Simulation summary

formula	case	method	density of states within about 0.4 eV of the Fermi level [states/eV per atom]
Hf2 Se6 Ta1	neutral hafnium on the tantalum site in a sheet, 36-atom cell	vdW-DF2	0.355